Calculated properties

Within PBEsol+U, magnesium titanate in Imma is found to have a conduction-band effective mass of 0.94 mₑ.

An isolated sheet of MoSeTe (isotropic in-plane strain of +2.4%) was studied in DFT (PBEsol) (remark: doubtful), where its electron affinity equals 4.4 eV.

Within DFT (PBE), magnesium oxide in Cmc2$_1$ (in the CoO lattice) is found to have an average nearest-neighbor distance of 1.940 Å and an average distance from the Mg site to its 4 nearest neighbors of 1.948 Å.

Within PET-OMAD-S (machine-learned potential), In$_2$GaAlN$_4$ in P3m1 (ordered P3m1 structure with 40% unlike-atom pairs) is found to have a cell volume per atom of 13 Å³/atom.

Hf$_2$GeSiO$_8$ in C2/m was studied in DFT-LDA, where its density equals 7.875 g/cc, its average nearest-neighbor distance equals 1.857 Å, its lattice parameter along the a axis equals 9.095 Å, its lattice constant b equals 5.953 Å, its cell parameter along the c axis equals 4.563 Å and its conventional-cell β equals 91.14 degrees.

Within PBE+D3(BJ), Si5C3Ge2 in I-4m2 (+1.6% biaxial strain in the (001) plane) is found to have a density of states within about 0.2 eV of the Fermi energy of 0.192 states/eV per atom and a direction-averaged in-plane stress σ$_{ip}$ (positive for tension) of 2.445 GPa.

Sr$_4$AgCuO$_8$ in C2/m (-4.5% equibiaxial strain in (001)) was studied in vdW-DF-C09, where its calculated electronic band gap equals 0.0 eV.

Within DFT (PBEsol), Ti2NbMoS8 in C2/m (-0.5% biaxial strain in the (100) plane) is found to have a cell volume per atom of 18 Å³/atom.

Within DFT (PBEsol), TaPt$_2$Se$_4$Te$_2$ in C2/m is found to have a density of 9.020 g/cc, an average nearest-neighbor distance of 2.582 Å, a lattice parameter along the a axis of 6.585 Å, a lattice constant b of 11.07 Å, a conventional-cell β of 95.77 degrees and an average distance from the Ta site to its 6 nearest neighbors of 2.645 Å.

Within PBE+D3(BJ), ZrHfS3Se in P3m1 is found to have a density of 5.520 g/cc, an average nearest-neighbor distance of 2.568 Å, a lattice parameter along the a axis of 3.644 Å, a cell parameter along the c axis of 11.63 Å and an average distance from the Hf site to its 6 nearest neighbors of 2.599 Å.

Sr$_2$NbInO$_6$ in Fm$\bar{3}$m (P = 4.5 GPa) was studied in DFT (PBE), where its calculated electronic band gap equals 3.7 eV.

In$_2$Ga$_3$PAs$_4$ in R3m was studied in DFT (PBEsol), where its ΔE$_f$ equals -0.3 eV/atom.

Within DFT-LDA, kagome LuMn$_6$Sn$_6$ (NM calculation) (remark: doubtful: it includes the strain energy of another functional's geometry) is found to have an energy difference ΔE with respect to the ferromagnetically initialised state of 245.6 meV per Mn atom.

An isolated sheet of TiZr$_2$S$_6$ (+1.2% in-plane uniaxial strain perpendicular to the shortest lattice vector) was studied in DFT (PBEsol), where its strain-induced change in total energy equals 1.223 meV atom⁻¹ and its σ$_{2D}$ (uniaxial, tensile positive) equals 0.909 N/m.

Within DFT (PBEsol), SiGeN$_2$O in P2$_1$ (+1% equibiaxial strain in (100)) is found to have a conduction-band effective mass of 0.42 mₑ.

Within DFT (PBE), BaPbZr2O6 in Pmm2 is found to have a ΔE$_f$ of -2.9 eV/atom.